| Compound | Space group | Case | Method | Remark | Result |
|---|---|---|---|---|---|
| rutile germanium oxide | - | lithium at an interstitial site (Li_{i}) | DD-RSH-CAM | a lower state may be missing; this method missed its lab check | upper limit of the stable charge-state range 1 e; lowest stable charge state q 0.00 e |
| zinc-blende CdS | F-43m | interstitial Cu | DD-RSH-CAM | a lower state may be missing; this method missed its lab check | upper limit of the stable charge-state range 2 e; lowest stable charge state q 0.00 e |
| t-zirconium oxide | - | vanadium replacing zirconium | DFT-HSE06 | this method missed its lab check | upper limit of the stable charge-state range 1 e |
| hafnium zirconate (HfZrO4) | P21 | boron replacing oxygen (BO), ordered alloy, 2a site coordinated by 2 Zr, 1 Hf and 1 O at an average distance of 2.21 Å | DFT-HSE06 | a further charge may be stable | upper limit of the stable charge-state range 3 e; lowest stable charge state q -3 e |